Calculated properties

Compound	Space group	System	Theory	Remark	Result
La4SiAs2Se	P2/m	-	r2SCAN+SOC	doubtful: the average over energy may be far from the value at the Fermi level itself, and can even change the other way	density of states within about 0.4 eV of the Fermi level 0.264 states/eV per atom
Sr2RuGa3	P63/mmc	neutral Ru monovacancy, 36-atom host supercell	HSE03	-	density of states within about 0.4 eV of the Fermi level 0.534 states/eV per atom
La5Sn3O	P63/mcm	P substitutional on O, 1 of 4 replaced	TM	-	density of states within about 0.4 eV of the Fermi level 0.640 states/eV per atom
NbCuIn2	P4/mmm	neutral In-on-Nb antisite, 32-atom host supercell	HSEsol	-	density of states within about 0.4 eV of the Fermi level 0.300 states/eV per atom
La5Ag	P4/mmm	-	r2SCAN meta-GGA	-	density of states within about 0.4 eV of the Fermi level 1.373 states/eV per atom
Ba3Zn2Sn2Pb2	Cm	-	HSE06 hybrid DFT	-	density of states within about 0.4 eV of the Fermi level 0.209 states/eV per atom; energy of mixing from Ba3Zn2Sn4 and Ba3Zn2Pb4 in the C2/m structure 5.612 meV/atom
TiCrC	R3m	neutral Cr interstitial, 36-atom host supercell	r2SCAN+rVV10	-	density of states within about 0.4 eV of the Fermi level 0.761 states/eV per atom
Sn6Ge5Si	P3m1	-	r2SCAN meta-GGA	-	density of states within about 0.4 eV of the Fermi level 0.154 states/eV per atom
CaMg11Pd	P-1	neutral Pd-on-Mg antisite (next to 2 Ca, 9 Mg and 1 Pd), 26-atom host supercell	AM05	-	density of states within about 0.4 eV of the Fermi level 0.488 states/eV per atom
TaNbWSi6	Fmm2	neutral Si monovacancy (next to 3 Nb, 5 Si, 1 Ta and 1 W), 27-atom host supercell	GGA-PBEsol	-	density of states within about 0.4 eV of the Fermi level 0.394 states/eV per atom
BaAu4In6	P-6m2	-	r2SCAN+D3(BJ)-ATM+SOC	doubtful	density of states within about 0.4 eV of the Fermi level 0.362 states/eV per atom
ZrMoS4	P-3m1	neutral S interstitial, 48-atom cell	HSEsol	doubtful: the cells may differ in a second way, such as a distortion that only some of them made, so their differences needn't come from the stated change	density of states within about 0.4 eV of the Fermi level 0.198 states/eV per atom
Ca2MnPd9	P4/mmm	neutral interstitial H atom, 24-atom host supercell	GGA-PBEsol	-	density of states within about 0.4 eV of the Fermi level 0.751 states/eV per atom; spin polarisation near the Fermi level -0.06 %; net spin moment of the cell 8.572 μB; largest spin moment on one atom 3.842 μB
MnPt14Pd	P4/mmm	neutral Pt vacancy (site 4 of 5), 32-atom cell	BEEF-vdW	-	density of states within about 0.4 eV of the Fermi level 1.328 states/eV per atom; spin polarisation near the Fermi level 7.93 %; largest spin moment on one atom 3.834 μB
Ga3Al3N4As2	P3m1	Sn substitutional on Al (next to 3 N), 1 of 9 replaced	HSE06 hybrid DFT	-	density of states within about 0.4 eV of the Fermi level 0.067 states/eV per atom
NbWMo2Te8	P-6m2	I substitutional on Te (site 4 of 4), 1 of 32 replaced	r2SCAN+rVV10	doubtful: the cells may differ in a second way, such as a distortion that only some of them made, so their differences needn't come from the stated change	density of states within about 0.4 eV of the Fermi level 0.311 states/eV per atom
Hf2Ge	I4/mcm	vanadium substitutional on Ge, 1 of 8 replaced	r2SCAN meta-GGA	-	density of states within about 0.4 eV of the Fermi level 0.667 states/eV per atom
Pd2SbTe3	P-3	neutral Te-on-Pd antisite (next to 2 Sb and 4 Te), 36-atom host supercell	HSE06 hybrid DFT	-	density of states within about 0.4 eV of the Fermi level 0.401 states/eV per atom
TaMoS4	Pmma	-	vdW-DF-cx	-	density of states within about 0.4 eV of the Fermi level 0.485 states/eV per atom
Cs2NaWF6	Fm-3m	-	r2SCAN meta-GGA	doubtful: the average over energy may be far from the value at the Fermi level itself, and can even change the other way	density of states within about 0.4 eV of the Fermi level 0.838 states/eV per atom
Pd8Au3	C2/m	-	r2SCAN meta-GGA	-	density of states within about 0.4 eV of the Fermi level 1.368 states/eV per atom
Sn2In3AuS8	R3m	neutral Sn monovacancy (4-fold site), 28-atom host supercell	r2SCAN+D3(BJ)	-	density of states within about 0.4 eV of the Fermi level 0.225 states/eV per atom
MgTiPd14	P4/mmm	neutral Mg-on-Pd antisite (site 4 of 5), 32-atom cell	r2SCAN meta-GGA	doubtful: the average over energy may be far from the value at the Fermi level itself, and can even change the other way	density of states within about 0.4 eV of the Fermi level 0.891 states/eV per atom
SrPdSb	P63/mmc	Pb substitutional on Sb, 1 of 8 replaced	r2SCAN meta-GGA	-	density of states within about 0.4 eV of the Fermi level 0.636 states/eV per atom
Sc7BiTe2Se2	P1	intermediate defect pair	r2SCAN meta-GGA	-	density of states within about 0.4 eV of the Fermi level 0.819 states/eV per atom
Cu7Si	Fm-3m	neutral Cu monovacancy (next to 12 Cu), 32-atom host supercell	HSE06 hybrid DFT	-	density of states within about 0.4 eV of the Fermi level 0.200 states/eV per atom
VRu3	Cmcm	-	HISS	-	density of states within about 0.4 eV of the Fermi level 0.915 states/eV per atom
Y2Pt4InGa3	P-4m2	-	r2SCAN meta-GGA	-	density of states within about 0.4 eV of the Fermi level 0.467 states/eV per atom
La5Rh2Ge	Fmmm	Sn substituting for Ge, 1 in 4	HSE06 hybrid DFT	-	density of states within about 0.4 eV of the Fermi level 0.748 states/eV per atom
Hf6NiGa2	P-62m	Zr substitutional on Hf (14-fold site), 16.7% Zr doping	BLYP	-	density of states within about 0.4 eV of the Fermi level 1.006 states/eV per atom
tungsten digermanide	Cmcm	-	r2SCAN meta-GGA	-	density of states within about 0.4 eV of the Fermi level 0.356 states/eV per atom
D024 ZrPt3	P63/mmc	-	TM	-	density of states within about 0.4 eV of the Fermi level 0.207 states/eV per atom